1T-PdSe₂ | DFT-LDA | density of states within about 0.2 eV of the Fermi level 0.414 states/eV per atom | mean Fermi velocity 5.450 10⁵ m/s
TiSi in P4/mmm, tetragonal | DFT-LDA | volume 13.7 Å³ per atom
ScAlBi₂O₆ in Cm, monoclinic | r2SCAN meta-GGA (remark: doubtful: the cell and its end members may not have kept one structure) | energy of mixing from ScBiO3 and AlBiO3 in the C2/m structure 21.50 meV/atom
ordered Sn₀.₅Ge₀.₂Si₀.₃ in Imm2, orthorhombic | DFT (PBEsol) | formation energy 0.12 eV per atom